Computed values

With transition-state theory on r2SCAN+rVV10, we obtain for the reaction O-H* + MoO2Cl2 → O-MoO2Cl* + HCl on TiN(111), with a full layer of O in the places of the next N, and H on one O in three (0.93 nm² cell, gas at 10 Pa) (remark: this method missed its lab check on sticking probabilities; the path was followed in a higher electronic state) a log10 of the reverse rate constant in s⁻¹ (250 °C) of 7.4 and a log10 of the reaction probability per collision (250 °C) of -1.5.
With RPBE, we obtain for the complex formed by Al on a lattice site and a lattice vacancy in fcc Ni (in the lowest form on its migration path) (remark: a rival form or path lies close; this method missed its lab check) a relaxation volume of -2.1 Å³.
Calculations on a Si atom (bonded to 2 Si at 2.35 to 2.38 Å and 1 Ge at 2.39 Å; 2.1 Å from the defect's centre; 4.8 Å into the Si0.75Ge0.25 from the interface) at a Si vacancy (charge -2; 4.5 Å into the Si0.75Ge0.25 from the interface) in a stack of SiO<sub>2</sub> on (110)-oriented Si<sub>0.75</sub>Ge<sub>0.25</sub> strained to match the silicon lattice with HSE06 ΔSCF (remark: atoms' shifts narrowly missed their lab check; one small model of the interface; the frozen core made Si's shifts 12% too large in test molecules) yield a core-level Si 2p binding-energy shift (relative to the same atom without the defect) of -1.13 eV.
Calculations on Ba<sub>3</sub>Hg<sub>10</sub>In in Immm, orthorhombic (r2SCAN structure, axes a < b < c) with r2SCAN + Boltzmann transport with a constant mean free path (remark: not checked against measurements) yield a transverse orbital magnetoresistance Δρ/ρ (averaged over three axes, with field times mean free path at 100 T nm) of 6.0 %, a transverse orbital magnetoresistance Δρ/ρ (averaged over three axes, with field times mean free path at 1000 T nm) of 130 %, a longitudinal orbital magnetoresistance Δρ/ρ (averaged over three axes, with field times mean free path at 100 T nm) of 3.3 % and a longitudinal orbital magnetoresistance Δρ/ρ (averaged over three axes, with field times mean free path at 1000 T nm) of 40 %.
Calculations on a Br atom (bonded to Ti, and to Ru of the surface; one of 4 alike) of intact adsorbed TiBr4 on clean (110)-oriented RuAl surface (coverage 1.00 per nm²) with r2SCAN ΔSCF on r2SCAN+rVV10 geometries (remark: not checked against measurements; partly dissociated, with a bond stretched by over 18%; at best metastable, as a reacted form is lower) yield a core-level Br 3d5/2 binding-energy shift (relative to Br bonded to Ti in gaseous TiBr4, after adding the adsorbate-free surface's work function) of -2.45 eV, an initial-state part of the Br 3d5/2 shift (relative to Br bonded to Ti in gaseous TiBr4, after adding the adsorbate-free surface's work function) of -0.25 eV and a final-state (screening) part of the Br 3d5/2 shift (relative to Br bonded to Ti in gaseous TiBr4, after adding the adsorbate-free surface's work function) of -2.20 eV.
With scalar-relativistic PBE0, we obtain for an isolated pair of neutral H atoms (lowest electronic state found, relative to the separate atoms) (remark: not checked against measurements) an interaction energy (0.05 Å apart) of 237.3 eV, an interaction energy (0.07 Å apart) of 155.6 eV, an interaction energy (0.1 Å apart) of 95.03 eV, an interaction energy (0.125 Å apart) of 67.32 eV, an interaction energy (0.15 Å apart) of 49.27 eV and an interaction energy (0.2 Å apart) of 27.68 eV.
Calculations on monoclinic (P21/c) ZrO2 with Ba on 3.12% of the cation sites and compensating vacancies on 1.56% of the O sites (clamped to the polar phase's (001) plane at +1% biaxial strain, in its own lowest orientation, one quasi-random Zr31BaO63 cell) with r2SCAN+rVV10 (remark: not checked against measurements) yield a shortest edge of the pseudocubic cell of 5.113 Å, a middle edge of the pseudocubic cell of 5.248 Å and a longest edge of the pseudocubic cell of 5.344 Å.
Calculations on the band of the O-H stretch of OH bonded to Hf (the highest in wavenumber of 3 such; one mode per cell) at the reacting site before the step Hf-O-H* + HfCl4 → Hf-O-HfCl3* + HCl (earlier: HfCl4 binds at O-H and loses Cl as HCl, then H2O replaces the grafted group's Cl with OH, releasing HCl (three times)) on α-cristobalite SiO<sub>2</sub>(101) surface with 4.9 single silanol groups per nm² (1.6 nm² cell) with r2SCAN+rVV10 yield a mean length of the stretching bonds of 0.954 Å and a Cartesian force constant between the bond's two atoms (along the bond) of 53.3 eV/Å².
With LAK on r2SCAN geometries, we obtain for a Ga atom (neighbours O at 1.86, 1.87, 1.92 and 1.93 Å; nearest metal Zn at 2.98 Å; 2.33 Å from the defect) at an O vacancy (charge +2; the missing O was bonded to 2 Ga and 1 Zn; nearest metals Ga at 2.3 Å, Zn at 2.6 Å, Ga at 3.0 Å, Ga at 3.4 Å and Zn at 3.4 Å) in amorphous InGaZnO<sub>4</sub> (a-InGaZnO<sub>4</sub>) (remark: such values missed their lab check; a learned potential made the glass) a quadrupole coupling C_Q of ⁷¹Ga of 51.7 MHz and a field-gradient asymmetry η of 0.29.
Calculations on the gas-phase ion-pair formation e⁻ + GaH2(OSiMe3) → GaH(OSiMe3)⁺ (rearranged) + H⁻ + e⁻ with CCSD(T)//ωB97X-D3(BJ) (remark: not checked against measurements) yield a thermochemical threshold energy at 0 K of 9.49 eV.
With transition-state theory on r2SCAN+rVV10 (no better than guessing on published processes), we obtain for the initial uptake of HfCl4 after the inhibitor butanethiol (100 Pa; a full layer wherever it stays) on clean C54-type TiSi<sub>2</sub>(001) in comparison with amorphous SiO<sub>2</sub> at a surface OH concentration of 4.1 per nm² (precursor at 10 Pa) (remark: this method missed its lab check on sticking probabilities; first steps on ideal surfaces, not a film's selectivity; one patch of a glass that a learned potential made; the limits are for a further step that takes 1 s or no time; the slab has a lower form; this approach missed its lab check on selectivity; uptake on TiSi2(001) is rough) a lower limit of log10 of the uptake rate on TiSi2(001) over that on SiO2 (150 °C) of -31.6, a lower limit of log10 of the uptake rate on TiSi2(001) over that on SiO2 (250 °C) of -28.9, a lower limit of log10 of the uptake rate on TiSi2(001) over that on SiO2 (350 °C) of -27.1, a upper limit of log10 of the uptake rate on TiSi2(001) over that on SiO2 (150 °C) of -27.8, a upper limit of log10 of the uptake rate on TiSi2(001) over that on SiO2 (250 °C) of -23.4 and a upper limit of log10 of the uptake rate on TiSi2(001) over that on SiO2 (350 °C) of -20.3.
Calculations on substitutional defect As_S in an unsupported 1T-SnS<sub>2</sub> sheet one monolayer thick with dielectric-dependent range-separated hybrid r2SCAN (remark: the defect holds the carrier little better than the perfect sheet does; the same atoms are lower as another defect; a charge is only barely stable; such values missed their lab check) yield a transition level above valence band (+2/+1) of 0.60 eV, a transition level below conduction band (+2/+1) of 2.98 eV and a transition level relative to the vacuum level (+2/+1) of -7.42 eV.
Calculations on dissociative electron attachment to gas-phase SiO(OH) yielding Si(OH)⁻ + O with B2GP-PLYP-D3(BJ)//ωB97X-D3(BJ) (remark: not checked against measurements) yield a thermochemical threshold energy at 0 K of 5.35 eV.
Calculations on the reaction [C4H10O3Si]H* + HfCp(NMe2)3 → [C4H10O3Si]Hf(C5H5)(NMe2)2* + HNMe2 (HfCp(NMe2)3 = (cyclopentadienyl)tris(dimethylamido)hafnium) at a full inhibitor layer of butyltrihydroxysilane (bound by Si(nBu)(OH)3 + OH* → SiC4H11O3* + H2O; 4.2 per nm²) on amorphous HfO<sub>2</sub> surface bearing 6.7 OH groups per nm² (1.19 nm² cell, gas at 10 Pa) with transition-state theory on ωB97M-V//r2SCAN+rVV10 (remark: not checked against measurements; from a constrained structure, not a true saddle; one patch of a glass that a learned potential made; the reference layer relaxed to a lower form; the separated products may be too high; with estimated vibrations) yield a log10 of the net rate per site in s⁻¹, ignoring competing reactions (150 °C) of -1.8, a log10 of the net rate per site in s⁻¹, ignoring competing reactions (250 °C) of -2.8 and a log10 of the net rate per site in s⁻¹, ignoring competing reactions (350 °C) of -3.5.
Calculations on PtTl<sub>2</sub> in I4/mcm, tetragonal (r2SCAN structure) with LAK yield a ballistic conductance per area (across the (001) plane) of 0.396 ×10¹⁵ S/m², a ballistic conductance per area (across the (100) plane) of 0.488 ×10¹⁵ S/m², a ballistic conductance per area (across the (110) plane) of 0.466 ×10¹⁵ S/m², a ballistic conductance per area (across the (101) plane) of 0.418 ×10¹⁵ S/m² and a ballistic conductance per area (across the (111) plane) of 0.439 ×10¹⁵ S/m².
With LAK on r2SCAN geometries, we obtain for an O atom (bonded to 2 Ga and 2 Zn at 1.89 to 2.24 Å) in amorphous In-Ga-Zn oxide (In:Ga:Zn = 1:3:6) (defect-free, quenched sample 1) (remark: such values missed their lab check; a learned potential made the glass) a quadrupole coupling C_Q of ¹⁷O of -1.85 MHz.
With ωB97M-V//ωB97X-D3(BJ), we obtain for gas-phase elimination of an atomic fluorine anion from HfF<sub>3</sub>(NH<sub>2</sub>)⁻ to leave HfF<sub>2</sub>(NH<sub>2</sub>) (remark: not checked against measurements) a dissociation energy at 0 K of 3.63 eV.
Calculations on interstitial O in amorphous Ga-Zn oxide (Ga:Zn = 5:1) (charge -2, as an oxide ion, with O bonded to Ga at 1.89 Å, Ga at 1.92 Å, Ga at 2.00 Å) with r2SCAN meta-GGA (remark: a learned potential made the glass) yield a highest harmonic wavenumber of the defect's atoms, with the host held of 641 cm-1 and a Bader charge of that O of -1.32 e.
With r2SCAN meta-GGA, we obtain for the complex formed by substitutional P on the Ge site and O at an interstitial site in zinc blende SiGe in F-43m, cubic (an ordered alloy, in its lowest form at each charge) (remark: not checked against measurements) a relaxation volume (charge -1, Fermi level at the valence band top) of -0.1 Å³, a relaxation volume (charge -1, Fermi level at the conduction band bottom) of 2.7 Å³, a slope of the formation energy with tensile biaxial strain in the (001) plane (charge -1, Fermi level at the valence band top, minimum over orientations) of -20 meV/%, a slope of the formation energy with tensile biaxial strain in the (001) plane (charge -1, Fermi level at the valence band top, maximum over orientations) of 42 meV/%, a slope of the formation energy with tensile strain under uniaxial stress along [110] (charge -1, Fermi level at the valence band top, minimum over orientations) of -10 meV/% and a slope of the formation energy with tensile strain under uniaxial stress along [110] (charge -1, Fermi level at the valence band top, maximum over orientations) of 36 meV/%.
With r2SCAN meta-GGA, we obtain for wurtzite-structure Al<sub>0.67</sub>Sc<sub>0.33</sub>N containing 4.17 at.% zinc and 4.17 at.% titanium relative to total cations (stress-free, one quasi-random Al28Sc16Ti2Zn2N48 cell) (remark: the same calculation in HSE06 missed its lab check) a calculated band gap (counting any defect levels) of 2.72 eV.
Calculations on Pt at an interstitial site in 4H-SiC (in the lowest form on its migration path) with r2SCAN meta-GGA (remark: not checked against measurements) yield a relaxation volume (charge 0) of 22.3 Å³.
With HSE06 (partly with r2SCAN force constants) + T-matrix and Boltzmann transport, we obtain for substitutional Bi on the In site in zinc blende InP in F-43m, cubic (neutral, 1e20 defects/cm³) (remark: the same calculation in r2SCAN missed its lab check; from a small supercell, whose images affect the defect strongly) a mean phonon-defect scattering rate from the mass change alone (0.5 THz) of 0.034 ns⁻¹, a mean phonon-defect scattering rate from the mass change alone (1 THz) of 1.0 ns⁻¹, a mean phonon-defect scattering rate from the mass change alone (1.5 THz) of 27 ns⁻¹, a mean phonon-defect scattering rate from the mass change alone (2 THz) of 31 ns⁻¹ and a mean phonon-defect scattering rate from the mass change alone (3 THz) of 16 ns⁻¹.
With CCSD(T)//ωB97X-D3(BJ), we obtain for electron-impact cracking of MnCl(CO) gas to MnCl⁺ + CO + 2e⁻ (remark: not checked against measurements; spin-contaminated) a thermochemical threshold energy at 0 K of 8.27 eV.
Calculations on SrPd4B in Pnma (r2SCAN structure, axes b < a < c) with HSE06 hybrid DFT yield a mean Fermi velocity of 6.21 ×10⁵ m/s.